Computed values

We ran GGA-PBE on gallium aluminum indium oxide (Ga2AlInO6) in R3 (remark: doubtful: it includes the strain energy of another functional's geometry) and found that its energy of mixing from GaAlO3 and GaInO3 in the R32 structure is 5.491 meV/atom.